At the r2SCAN on HSE06 geometries level, a substitutional carbon impurity at the nitrogen site (CN) in hexagonal boron nitride (at the measured lattice, charge 0, spin 1/2, about D3h symmetry, nucleus: B with 2 N at 1.44 Å and 1 C at 1.51 Å, 1.51 Å from the atom with the most spin, mean of 3 alike) shows a boron-11 quadrupole coupling constant (QCC) of 4.20 MHz and a Voronoi atomic spin population ρ of 0.032 electrons.